{"compound": "short-circuited Mo(110)/Hf0.5Zr0.5O2(001)/Mo(110) capacitor with a polar Pca2_1 film", "system": "8 cation planes thick, ordered alloy, bcc Mo strained to fit the film, abrupt single-domain model, polarization counted from cubic fluorite, with Mo in place of all the outermost cations and 1 O added for each outermost cation at its top interface, polarized away from the top interface, planes counted from the interface that the polarization points away from", "method": "r2SCAN+rVV10", "remark": "not checked against measurements; the film became distorted at an interface", "N(EF) in cation plane 1 [per eV per cation]": 1.3, "N(EF) in cation plane 2 [per eV per cation]": 0.026, "N(EF) in cation plane 3 [per eV per cation]": 0.0020, "N(EF) in cation plane 4 [per eV per cation]": 0.00013, "N(EF) in cation plane 5 [per eV per cation]": 4.1e-05, "N(EF) in cation plane 6 [per eV per cation]": 0.00047}
{"compound": "wurtzite Al0.86B0.14N(0001) capacitor with short-circuited Ta(111) electrodes", "system": "8 cation planes thick, ordered alloy with zigzag chains of the rarer cation, bcc Ta strained to fit the film, single domain, planes counted from the interface that the polarization points away from", "method": "r2SCAN+rVV10", "remark": "not checked against measurements; an electrode reconstructed; an interface reacted", "N(EF) in cation plane 1 [per eV per cation]": 0.011, "N(EF) in cation plane 2 [per eV per cation]": 0.00096, "N(EF) in cation plane 3 [per eV per cation]": 0.00011, "N(EF) in cation plane 4 [per eV per cation]": 1.8e-05, "N(EF) in cation plane 5 [per eV per cation]": 6.9e-05, "N(EF) in cation plane 6 [per eV per cation]": 0.00052}